With LAK + Landauer transport, we obtain for interstitial O at the asymmetric 35.4° grain boundary (1 -4 1)/(-11 -4 5) (Σ27) in bcc Mo (site ranked 3 of 87 from the most stable by a learned potential, 0.79 solute atoms per nm²) (remark: the same calculation in r2SCAN missed its lab check on pure metals' clean boundaries) a Δγ_GB (specific resistance change from the clean GB) of 0.016 fΩ m², a RA product of 1.01 fΩ m², a mean electron reflection probability for incidence from the (1 -4 1) grain of 54.7 %, a mean electron reflection probability for incidence from the (-11 -4 5) grain of 53.9 % and a Landauer conductance divided by cross-sectional area of 0.5367 ×10¹⁵ S/m².